compound; symmetry; case; method; remark; me* [m_e]; observed
Ge3Si3N8; R3; -; PBE+D3(BJ); -; 0.33; -
CdHgS4Zn2; Cm; biaxially strained by -1.2% in the (010) plane; r²SCAN; -; 0.15; -
ordered AlP0.5As0.5; P-4m2; -; revTPSS; doubtful; 0.31; -
zincblende CSi; -; uniaxial strain ε = +0.75% along [110]; WC; doubtful: the result may have an error that comes from the set-up or the analysis; 0.30; unstrained CSi (zincblende, F-43m): electron mass = 0.31 m_e